Simulation summary

La23TcO25(O2)11F (010) (Pm, #6) | r2SCAN meta-GGA | ionisation energy: 3.40 eV
AuPS (Pnma, #62) | r2SCAN meta-GGA | shear elastic modulus: 16 GPa | modulus of elasticity: 41 GPa
TaPd10Cu4 (I4/m, #87) | r2SCAN meta-GGA | mean atomic volume: 14.2 Å3/atom
HAs3O8 (P1, #1) | HSE06 hybrid DFT | computed energy gap: 4.47 eV
VS (Pmmn) | DFT (PBEsol) | magnetization M: 0.00 μB per atom
B2CS (I-42d, #122) | HSE06 hybrid DFT | formation energy per atom: -0.22 eV atom⁻¹
Cs2HfTa3O9F3 (P-43m, #215) | r2SCAN meta-GGA | formation energy per atom: -3.26 eV atom⁻¹
Mo2SbAs3Te4 (P3m1, #156) | HSE06+D3 | magnetization M: 0.00 μB per atom
Na2BiCu4O8 (P21/m, #11) | r2SCAN meta-GGA (remark: the magnetic order is undecided) | largest atomic magnetic moment: 0.36 μ_B | net magnetization: 0.06 T | absolute spin polarisation at the Fermi level: 47 % | E(lowest non-FM order) − E(FM): 0.5 meV per magnetic atom
Zr8O8TeSe3S4 (P4mm, #99) | HSE06 hybrid DFT | computed energy gap: 1.31 eV
calcium tin oxide (CaSnO3) (R-3, #148) | HSE06 with spin-orbit coupling where it matters, at 300 K | electron density-of-states effective mass (HSE06): 0.38 m₀
La3SnO (111) (Pm-3m, #221) | r2SCAN+rVV10 | work function: 3.26 eV
Mo3NiPt2 (P21/m) | r2SCAN meta-GGA | formation energy per atom: -0.23 eV atom⁻¹
W2CoIn (010) (Cmcm, #63) | r2SCAN meta-GGA | work function: 4.17 eV
HgScInSnS6 (P2/c, #13) | HSE06 hybrid DFT | computed Eg^dir: 2.16 eV
LiCu2AsS4 (112) (I-4, #82) | r2SCAN meta-GGA (remark: may be polar) | specific surface energy: 0.44 J/m^2
Ag11Cu4Ta4SbTe20 (P-4, #81) | r2SCAN+rVV10 | formation energy per atom: -0.17 eV atom⁻¹
CsSc2Hf2N5 (C2/m, #12), no spin | r2SCAN+rVV10 | formation energy per atom: -1.83 eV atom⁻¹
KTa2Mo2Si8N16 (Amm2, #38) | r2SCAN meta-GGA | bulk elastic modulus: 100 GPa
FeCoSi2 (P21) | r2SCAN meta-GGA | shear elastic modulus: 144 GPa | modulus of elasticity: 357 GPa
Cu2Si4O9 (P21/c, #14) | r2SCAN+U+rVV10 | weighted surface energy γ̄ (Wulff shape): 0.57 J/m^2 | dominant facet family's share of the equilibrium crystal shape (ECS) area: 77 %
InNbO3 (R3m, #160) | HSE06 hybrid DFT | computed Eg^dir: 1.51 eV
CsKLiCuTe2 (P-4m2, #115) | HSEsol | computed Eg^dir: 1.97 eV | computed band gap with SOC: 1.71 eV | calculated density: 4.64 g/cm³ | formation energy ΔEcp relative to the most competing phases: 48 meV atom⁻¹
Ta2BC (Cmcm, #63) | r2SCAN meta-GGA | calculated density: 14.11 g/cm³ | formation energy ΔEcp relative to the most competing phases: 46 meV atom⁻¹ | cohesive energy of the solid: 8.17 eV atom⁻¹ | N(EF): 0.32 per eV per atom
SrLaAl2O5F (Cmcm, #63) | HSE06 hybrid DFT | computed energy gap: 5.20 eV
ZnAl2GeAs4 (I-4, #82) | r2SCAN+rVV10 | mean atomic volume: 22.5 Å3/atom
Gd3NSe3 (Pnma) | r2SCAN+rVV10 (remark: the magnetic order is undecided) | largest atomic magnetic moment: 6.88 μ_B | net magnetization: 0.50 T | E(lowest non-FM order) − E(FM): -3 meV per magnetic atom
AlNbN2 (P63/mmc), (10-11) surface | r2SCAN meta-GGA | specific surface energy: 2.58 J/m^2
KZr2N3 (P-3m1, #164) | HSE06 hybrid DFT | magnetization M: 0.00 μB per atom
Li2GaBS4 (Pc) | HSE06 hybrid DFT | computed energy gap: 4.35 eV
TbCo2P (101) (Pnma, #62), no spin | r2SCAN meta-GGA | work function: 2.74 eV
CrTiO3 (P-1, #2) | r2SCAN+U | shear elastic modulus: 93 GPa | modulus of elasticity: 245 GPa